Task: estimate the r²SCAN-D4//ωB97X-D3(BJ) result for gaseous MnCp(CO)2(OH2)⁺ (doublet, cation of: aquadicarbonyl(cyclopentadienyl)manganese).
Answer: electronic energy of the sextet relative to the doublet 1.28 eV and quartet–doublet electronic energy gap (EQ − ED) 0.82 eV